Within r2SCAN+rVV10, BaTi3Bi4 in Fmmm, No. 69 is found to have an average Bader volume of Ba of 28.1 Å³, an average Bader volume of Ti of 13.3 Å³ and an average Bader volume of Bi of 35.1 Å³.

Within r2SCAN, Y2SCl4 in C2/c is found to have an average Bader volume of Y of 14.2 Å³, an average Bader volume of S of 26.6 Å³ and an average Bader volume of Cl of 27.1 Å³.

KBe2InF8 in C2/m, No. 12 was studied in r2SCAN, where its average Bader volume of K equals 20.7 Å³, its average Bader volume of Be equals 1.3 Å³, its average Bader volume of In equals 11.0 Å³ and its average Bader volume of F equals 16.1 Å³.

Mg3Ag4In2 in P-3m1, No. 164 was studied in r2SCAN, where its average Bader volume of Mg equals 6.6 Å³, its average Bader volume of Ag equals 25.3 Å³ and its average Bader volume of In equals 24.6 Å³.

SrLaAgIn in F-43m, No. 216 was studied in r2SCAN, where its average Bader volume of Sr equals 20.5 Å³, its average Bader volume of La equals 27.1 Å³, its average Bader volume of Ag equals 33.8 Å³ and its average Bader volume of In equals 40.4 Å³.

Within r2SCAN, UPuN2 in R-3m is found to have an average Bader volume of U of 17.1 Å³, an average Bader volume of Pu of 18.7 Å³ and an average Bader volume of N of 12.0 Å³.

Within r2SCAN, CaYPt4 in F-43m, No. 216 is found to have an average Bader volume of Ca of 12.5 Å³, an average Bader volume of Y of 15.0 Å³ and an average Bader volume of Pt of 21.1 Å³.

ZnNb6S8 in P-3, No. 147 was studied in r2SCAN, where its average Bader volume of Zn equals 24.6 Å³, its average Bader volume of Nb equals 13.2 Å³ and its average Bader volume of S equals 21.0 Å³.